First-principles data

At the r2SCAN shifted to the HSE06 gap level, Pb₂TiGeO₆ (space group P4mm, tetragonal) shows a direct-transition absorption onset at α = 1 × 10⁴ cm⁻¹ of 3.15 eV, a calculated E_onset − Eg of 0.06 eV, a direct-transition absorption onset at α = 10 × 10⁴ cm⁻¹ of 4.02 eV, an α at 589 nm (direct transitions only) of 0.00 per μm and an ideal solar cell efficiency for a 0.5 μm thick absorber with direct absorption only of 2.8 %.

At the r²SCAN level, FeNi₆Rh₂ (space group C2/m, monoclinic) shows a mean Bader effective charge QB of Fe of 0.62 e, a mean Bader effective charge QB of Ni of 0.03 e and a mean Bader effective charge QB of Rh of -0.40 e.

According to r²SCAN, HfNiZn₅ (space group P4/mmm, tetragonal) has an electronic density of states N(EF) with SO coupling of 0.35 per eV per atom and an atomisation energy per atom including spin-orbit effects of 2.77 eV atom⁻¹.

At the r²SCAN level, Zn₃TeO₆ (space group C2/c, monoclinic) shows an n-type DOS effective mass of 0.26 m₀, a conduction band effective density of states Nc at 300 K of 3.4e+18 cm^-3, a gap to the next-higher conduction band of 1.87 eV, a hole eff. mass of 3.2 m₀, a hole DOS effective mass of 2.8 m₀ and a valence band effective density of states Nv at 300 K of 1.2e+20 cm^-3.

According to r²SCAN, La₂MgSn (space group P4/mmm, tetragonal) (remark: metallic, and in good metals electrons carry most of the heat) has a ratio of bulk to shear moduli (K/G) of 1.88, a speed of sound (longitudinal) of 3.69 km s⁻¹, a vt of 2.06 km s⁻¹, a Debye-averaged speed of sound of 2.29 km s⁻¹, a Debye temperature (ΘD) of 218 K and a lower limit of lattice thermal conductivity of 0.44 W/mK.

According to r²SCAN, Sr₂Cu₄Al₅ (space group Fmmm, orthorhombic) has a mean Bader effective charge QB of Sr of 1.33 e, a mean Bader effective charge QB of Cu of -1.59 e and a mean Bader effective charge QB of Al of 0.74 e.

According to r²SCAN, TiMnCo₂Ir₂In₂ (space group P4̄m2, tetragonal) has a shear modulus μ of 67.8 GPa, a Young's modulus of 180 GPa, a Poisson coefficient of 0.33, a ρ_calc of 11.7 g/cm3, a K of 172 GPa and a universal anisotropy of 1.5.

At the r²SCAN level, YMgSn₂ (space group P4/mmm, tetragonal) shows a tin electric field gradient (Vzz) of -17.0 ×10²¹ V/m² and a ηQ(Sn) of 0.95.

According to r2SCAN+rVV10 shifted to the HSE06 gap, KS₂ (space group I4̄2d, tetragonal) has a refractive index for 589 nm light polarised normal to the c axis of 2.14 and a nc(589 nm) of 1.90.

At the r²SCAN level, YPd3Ga4 (space group P4/mmm) shows a ΔHf of -0.63 eV atom⁻¹.

According to r²SCAN, CaIr₃Ga₄ (space group P4/mmm, tetragonal) has a density of states at the Fermi level of 0.44 per eV per atom.

At the r2SCAN+rVV10 level, Cd₃Ga₂Te₆ (space group C2, monoclinic) shows a gallium electric field gradient (Vzz) of 2.28 ×10²¹ V/m², a ηQ(Ga) of 0.91, a modulus of the gallium nuclear quadrupole coupling e²Qq/h of 9.41 MHz and a highest Ga NQR frequency of 5.32 MHz.